Formula & Symmetry & System & Method & Remark & Result \\
\hline
α-Ga$_2$O$_3$ & - & selenium dopant on an oxygen site (Se$_{O}$), optimal growth conditions for doping, Se at 0 eV and O at -2.28 eV on a chemical-potential scale where the pure elements are 0 & r²SCAN with HSE06 band edges & not checked against measurements & formation energy in the +2 charge state with the Fermi level at the valence band maximum 0.03 eV; formation energy in the +1 charge state with the Fermi level at the valence band maximum 2.21 eV; formation energy in the 0 charge state with the Fermi level at the valence band maximum 4.08 eV; defect formation energy E^f for a mid-gap Fermi level 4.08 eV \\
Cu at the coincidence boundary between Rh (111) and TiN (001) & - & solute at an Rh site, 1.2 Å from the interface plane, 1.00 nm² of interface per solute atom, matching 16:11 surface unit cells, rotated 4.3°, TiN at 2.4% and -0.8% strain & r2SCAN meta-GGA & not checked against measurements; an idealized interface, with no sites tried inside the TiN & dopant or impurity segregation energy, bulk Rh substitutional site as zero (negative if trapped) -0.25 eV \\
the reaction N2O* → NO* + N* on Mo(110) precovered with 1.1 PhMe per nm² & - & 1.75 nm² cell & RPBE//rev-vdW-DF2 & not checked against measurements; an adsorbed state may be short-lived; it may split as it lands & reaction energy for separately adsorbed reactants and products -2.30 eV \\
initially bare Si(100), with buckled dimers (p(2×2)), after adding 13.5 F per nm² & - & one impact of a neutral 35 eV Ar atom, incident along the normal, aimed at a point 0.1 Å from the highest Si atom, on a line that passes 1.30 Å from F 0.8 Å above the top and 1.50 Å from F 0.6 Å above the top, slab at 0 K & r²SCAN molecular dynamics & one trajectory, not a mean & kinetic energy of all atoms neither sputtered nor reflected at the end of the run (421 fs) 8.24 eV; rise in the system's potential energy when the run ends at 421 fs 12.68 eV; energy transferred to the surrounding solid, modelled by damping, over the full 421 fs trajectory 12.10 eV \\
HCOOH adsorbed on Ru(10-15) precovered with 2.2 tmm per nm² & - & 1.35 nm² cell, tmm: trimethylenemethane & rev-vdW-DF2 & the layer rearranges into a lower form than its reference; an adsorbed state may be short-lived; the search may have missed a lower arrangement of the layer & sum of net atomic Bader charges over the adsorbate -0.54 e; ΔΦ$_{ads}$ 0.09 eV; highest harmonic vibrational frequency of the adsorbate 3441 cm-1 \\
orthorhombic InPd$_2$ & Pnma, orthorhombic & - & r²SCAN + SOC & not checked against measurements & areal ballistic conductance for transport normal to the (001) plane 0.663 ×10¹⁵ S/m²; areal ballistic conductance for transport normal to the (100) plane 0.426 ×10¹⁵ S/m²; areal ballistic conductance for transport normal to the (010) plane 0.597 ×10¹⁵ S/m²; areal ballistic conductance for transport normal to the (110) plane 0.542 ×10¹⁵ S/m²; areal ballistic conductance for transport normal to the (101) plane 0.492 ×10¹⁵ S/m²; areal ballistic conductance for transport normal to the (011) plane 0.651 ×10¹⁵ S/m² \\
β-Si$_3$N$_4$(0001) (6.0 NH$_2$/nm², 6.0 NH/nm²) & - & C atom (in C6H18HfN3; bonded to 3 H and N; one of 2 alike) of the adsorbed product of the step N-Hf(NEtMe)3* + NH3 → N-Hf(NH2)(NEtMe)2* + HNEtMe (earlier: Hf(NEtMe)4 binds at N-H and loses NEtMe as HNEtMe), surface coverage 0.67 nm⁻² & HSE06 ΔSCF on r²SCAN+rVV10 geometries & not checked against measurements; the product may have lower forms & C 1s binding-energy shift relative to gas-phase Hf(NEtMe)4 (C bonded to 3 H and N), averaged over 4 atoms of this kind -1.62 eV \\
interstitial H near the interfaces of ZrO$_2$ over SiO$_2$ on Si(001) & - & 1.3 Å into the amorphous SiO2 from interface 1, the upper (001) face of Si against SiO2, bonded to 1 O at charge +1, bonded to 1 Si at charge -1 & HISS & one site in one model; its rebonding leaves an atom further out short of a bond; the same calculation in HSE06 missed its lab check & energy of the +1/0 charge transition level above the valence-band maximum of silicon 0.67 eV \\
In diffusion along the Rh(111)/O-terminated α-quartz SiO$_2$(0001) coincidence interface & - & 13:4 surface unit cells, twist angle 13.9°, in-plane strain in SiO$_2$ of -1.5% and -1.5% & RPBE & the same calculation in r2SCAN missed its lab check; an idealized interface; metastable, as the host can rebuild around the defect & relative stability of the In interstitial/interstitialcy (energy above the lowest-energy In state there) 1.41 eV \\
WSSe/WSSe bilayer (AbA BcB, bottom layer Se-W-S, top layer S-W-Se, both read upward) & - & ε$_{biaxial}$ = -4%, registry given bottom first, anions in caps & rev-vdW-DF2 with spin-orbit coupling & not checked against measurements & VBM energy at K with the top-side vacuum level set to zero -4.940 eV; VBM weight on layer 1 from the bottom 0.00 %; VBM weight on layer 2 from the bottom 100 %; vacuum-aligned CBM at fractional position 0.53 along Γ→K (top-side vacuum reference) -3.869 eV; layer-projected weight of the conduction band minimum (CBM) on layer 1 from the bottom 60 %; layer-projected weight of the conduction band minimum (CBM) on layer 2 from the bottom 40 % \\
Ge(100) 2×1 with each dimer OH-capped on one atom and H-capped on the other, the OH-capped atoms all on the same side of the row, and 2.3 F per nm² substituted for OH & - & surface unit cell of 1.28 nm² & r²SCAN+rVV10 & - & mean QTAIM (Bader) atomic charge in the starting surface, surface Ge subsequently bonded to 1 added F 0.42 e; q_Ge from Bader analysis, averaged over surface Ge with 1 bonded added F, after modification 0.68 e; ⟨d(Ge–Ge)⟩ of the intact back bonds before modification for surface Ge bonded to 1 of the added F atoms 2.468 Å; mean bond distance from surface Ge carrying 1 added F to its back-bonded Ge neighbours, intact bonds, after modification 2.466 Å \\
(110) face of In$_{0.5}$Ga$_{0.5}$As with no preadsorbed species & - & etch step *In + *AsH2 + HF(g) → *In-F + AsH3(g) (HF turning AsH2 into AsH3, with its F going to In; once the site has reacted with 2 HF), 1.46 nm² supercell & HSE06-D3(BJ)//r²SCAN+rVV10 & its k-points omit Γ, so the gap may be too wide; the alloy is an ordered stand-in & calculated thin-slab energy gap before the reaction step, taking surface states into account 2.05 eV; E$_{HOMO}$ − E$_{vac}$ of the slab before reaction -5.65 eV; energy of the lowest unoccupied state of the initial slab, referenced to vacuum -3.60 eV; calculated post-step slab gap (thin slab, incl. surface states, free of gaseous products) 2.04 eV; vacuum-referenced energy of the slab's highest occupied state after reaction and desorption of any volatile product -5.90 eV; E$_{LUMO}$ of the reacted slab (E$_{vac}$ = 0, any gas product removed) -3.86 eV \\
SiH2(NEt2)2 adsorbed on a free monolayer of WS2 & - & molecular adsorption, coverage 0.72 nm⁻² & r²SCAN+rVV10 & - & adsorbate charge state from Bader charge analysis (net charge, electron gain negative) 0.01 e; vacuum level shift upon adsorption 0.16 eV \\
ferroelectric LiTaO3 & R3c & interstitial Co, with the pure elements as reservoirs & r²SCAN with HSE06 band edges & a lower state may be missing; not checked against measurements & defect formation energy E^f for a mid-gap Fermi level 0.20 eV; most stable charge state with the Fermi level at midgap 3 e \\
gaseous TeBr2 & - & name: tellurium dibromide & G0W0@ωB97X-D3(BJ)//ωB97X-D3(BJ) & not checked against measurements & ionization energy of occupied level 2, counted from the highest, degenerate levels grouped 10.8 eV; ionization energy of occupied level 3, counted from the highest, degenerate levels grouped 11.1 eV; ionization energy of occupied level 4, counted from the highest, degenerate levels grouped 12.0 eV; ionization energy of occupied level 5, counted from the highest, degenerate levels grouped 12.7 eV; ionization energy of occupied level 6, counted from the highest, degenerate levels grouped 13.4 eV; ionization energy of occupied level 7, counted from the highest, degenerate levels grouped 19.6 eV \\
wurtzite GaN & - & arsenic–nitrogen complex (As$_{N}$–N$_{i}$), total magnetic moment 0 μB for q = +1 and 1 μB for q = 0, metastable configuration at q = +1 & HISS & the pair isn't bound at some charges; such values missed their lab check & Franck–Condon energy E$_{FC}$ in final charge state +1, from the ground-state geometry of initial charge state 0 0.51 eV; Huang–Rhys factor in charge state +1, starting from the geometry of charge state 0 9.5; effective phonon energy at charge +1, +1/0 configuration coordinate 46 meV; Franck–Condon energy E$_{FC}$ in final charge state 0, from the ground-state geometry of initial charge state +1 0.54 eV; Huang–Rhys factor in charge state 0, starting from the geometry of charge state +1 9.8; effective phonon energy at charge 0, +1/0 configuration coordinate 48 meV \\
hexagonal AlN & P6$_3$mc, hexagonal & cleavage along a (10$\bar{1}$0) plane doped with Si at N sites, wurtzite, 1.62 Si atoms/nm² (1 per 4 primitive surface cells), charge-neutral supercell, cleaved across an interlayer spacing of 1.79 Å, both faces terminated by Al and N & r2SCAN meta-GGA & on a k-mesh that may miss the band edges & calculated band gap at large rigid separation 0.64 eV \\
S_N at a two-Si-backed N dangling-bond site near the Si$_2$N$_2$O/Si(001) interface & - & in the amorphous Si$_2$N$_2$O, 0.4 Å away from interface 1 & HSE06 hybrid DFT & one site in one model; its depth differs with its charge & total spin moment in charge state +1 1 μB; closest-neighbor bond length of the S atom, to Si, charge state +1 2.025 Å; atomic charge of S in the intrinsic atomic orbital basis, charge state +1 -0.25 e; maximum on-site spin moment from Hirshfeld partitioning, on S, charge state +1 0.59 μB \\
HfO2 & Pca21 & Zr on Hf's site next to a vacancy of O, charge +1, spin 1/2, on the O site with 3 Hf at a mean 2.10 Å, about C1 symmetry & DD-PBE0 on HSE06 geometries & the electron may be partly the host's own & total spin population on the Hf atoms 0.35 electrons; total spin population on the O atoms 0.37 electrons; total spin population on the Zr atoms 0.28 electrons \\
polar orthorhombic (Pca21) HfO2 with Y on 6.25% of the cation sites and compensating vacancies on 1.56% of the O sites & - & (111) film at +2% biaxial strain, one quasi-random Hf30Y2O63 cell, uniform polarization reversal with the polar and spacer layers swapping roles & DFT-LDA & not checked against measurements & ΔE(reversed − initial), same dopant site occupancy 12.0 meV per formula unit; spontaneous polarization P$_s$ (half the switched charge along c) 45.8 μC cm⁻² \\
Ru/o-ZrO$_2$/Ru stack in short circuit ((111)-oriented Pca2_1 film, (0001)-oriented metal) & - & 6 cation planes thick, hcp Ru strained to fit the film, abrupt single-domain model, polarization counted from cubic fluorite, with 1 O added for each outermost cation at its top interface & r²SCAN+rVV10 & not checked against measurements & difference in average electron barrier height of the two interfaces (polarization up minus down) -0.32 eV; energy difference between polarization states (up minus down) -0.52 J m⁻²; first-order estimate of the voltage applied to the top electrode for equal stability of both polarities 0.86 V \\
Si-O bond-breaking step in wet etching of low-k SiCOH (modeled by the Si(CH$_3$)F$_2$-OSiH$_3$ cluster) by HF in water & - & 3 extra explicit H2O, [etchant] = 1 M, associative pathway & r²SCAN-D4/SMD//B3LYP-D4 & this method missed its lab check & Gibbs free energy of the product complex relative to the separated reactants at 25 °C 30.8 kJ/mol \\
Nb transport along the Σ11 (113)/[1$\bar{1}$0] symmetric tilt grain boundary in face-centred cubic Ir & - & - & DFT (PBEsol) & the same calculation in r2SCAN missed its lab check & activation energy for diffusion along [1$\bar{1}$0] (including any defect formation energy) 3.03 eV; activation energy for diffusion along [33$\bar{2}$] (including any defect formation energy) 4.20 eV; change in diffusion activation energy from bulk to boundary (direction of lowest activation energy) -1.70 eV; activation enthalpy of s·δ·D$_{gb}$ relative to volume diffusion, lowest-energy direction -1.81 eV \\
clean rhenium (0001) surface & - & ordered monolayer of the amine C12H27N (R-NH2 → RNH2*, R = dodecyl) & optB88-vdW on rev-vdW-DF2 geometries & not checked against measurements; a small difference, which magnifies errors & incremental reaction energy per added molecule (3.81 → 4.36 nm⁻², negative if exothermic) -1.6 eV; incremental reaction energy per added molecule (4.36 → 5.08 nm⁻², negative if exothermic) -1.6 eV \\
polar orthorhombic (Pca21) ZrO$_2$ with La on 6.25% of the cation sites and Ta on 6.25% of the cation sites & - & (001) layer under equibiaxial strain of -2%, one Zr$_{28}$La$_2$Ta$_2$O$_{64}$ special quasi-random cell, domain-wall-free switching with interchange of spacer and polar sublayers & r²SCAN+rVV10 & - & average displacement of the anions with respect to the cations 0.593 Å; average dynamical charge per anion along the switching path -2.05 e \\
ZnO(10$\bar{1}$0) (wurtzite), fluorinated, 11.9 F per square nanometre & - & surface O atom (bonded to 4 Zn; 1.7 Å below the adsorbate-free surface's top heavy atom) beside reacted B2H6 (rearranged), surface coverage 0.75 nm⁻² & r²SCAN+rVV10 & the surface is metastable, as it has a lower form; other products may be lower & smallest bond length d(O–Zn) 1.90 Å; longest O-Zn bond distance 2.02 Å \\
InGaZnO4 & P2/m & Mg on Zn's site next to interstitial F, with its cations ordered, net spin 1 μB at charge 0 and 0 μB at charge -1 & DD-r²SCAN & the same atoms are lower as another defect & charge-state transition level (1-/0) referenced to the VBM 1.55 eV; charge-state transition level (1-/0) under the CBM 2.53 eV \\
hexagonal NbSi$_2$ & P6$_2$22, hexagonal & unsupported (10$\bar{1}$1) film with a thickness of 0.43 nm, made, [1$\bar{2}$10] transport at 300 K, 11-atomic-layer slab with two Si-terminated surfaces, each cleaved 0.67 Å above the underlying Si layer & PBEsol on rescaled r²SCAN geometries & not checked against measurements; the relaxation wasn't fully converged; functionals differ widely on its moments & G$_{ball}$/W 2.34 G₀/nm; ballistic conductance normalised to cross-sectional area 0.423 ×10¹⁵ S/m²; specific ballistic conductance (G/A) divided by its bulk value 1.18; electrical conductivity normalized to the bulk value for the same constant relaxation time 0.613; ratio of majority-spin to total ballistic conductance 48 % \\
a-In–Ga–Zn–O with cation ratio In:Ga:Zn = 1:1:2 & - & O atom (bonded to 3 In and 1 Zn; 3.50 Å from the defect) at an O vacancy with one H 4.8 Å away (charge -1; as H on metal; the missing O was bonded to 1 In and 2 Zn; the metals nearest to the vacant site are In at 1.4 Å, Zn at 2.0 Å, Zn at 2.5 Å, Zn at 3.1 Å and Zn at 3.3 Å) & LAK on r²SCAN geometries & such values missed their lab check; a learned potential made the glass; metals trap two of the electrons, and in HSE06 such forms are almost never as stable as charge +1 & C_Q (e²qQ/h) of ¹⁷O -2.14 MHz \\
bilayer of a-HfO$_2$ on top of a-In$_3$GaZn$_2$O$_8$ & - & Hf atom (bonded to 6 O at 1.98 to 2.30 Å; 3.4 Å from the defect's centre; at the interface) at an O vacancy with added 2 H (charge +4; 0.7 Å into the amorphous HfO2 from the interface) in a stack & r²SCAN ΔSCF on HSE06 geometries & atoms' shifts narrowly missed their lab check; one small model of the interface; includes a wider rearrangement of the stack; the passivant doesn't stay bonded at the defect; the frozen core made Hf's shifts 21% too large in test molecules & E$_B$(Hf 4f, with defect) − E$_B$(Hf 4f, same atom without defect) 0.65 eV \\
α-cristobalite SiO$_2$(101) surface with 4.9 single silanol groups per nm² & - & gain peak (mostly the O-H stretch of weakly hydrogen-bonded OH bonded to Si; the higher in wavenumber of 2 such) in the infrared difference spectrum (after less before, reacting groups only, field normal to the surface, 20 cm-1 line width) of the step O-H* + MoCl5 → O-MoCl4* + HCl, 1.6 nm² supercell & r²SCAN+rVV10 & not checked against measurements; the product may have lower forms & ΔI$_{IR}$ gained per cell (equal-height single line) 5.3 km/mol \\
decomposition of surface-bound O$_2$ to 2 surface-bound oxygen atoms on Rh(111) already carrying 6.0 P per nm² & - & 1.01 nm² surface supercell & harmonic transition-state theory on optB88-vdW//rev-vdW-DF2 & the same calculation in rev-vdW-DF2 missed its lab check on clean surfaces' barriers; no saddle, as the path falls straight to the products; may be too fast, as any rise to the separated fragments isn't counted; a reactant or product has no intact minimum & log10 of the backward rate constant in site⁻¹ s⁻¹ at 300 °C and unit coverages -18.5 \\